DFT results

Task: estimate the PBEsol result for VZr [Pm3̄m, No. 221] (remark: doubtful: it includes the strain energy of another functional's geometry).
Answer: energy of mixing from V and Zr in the Im-3m structure 177.1 meV/atom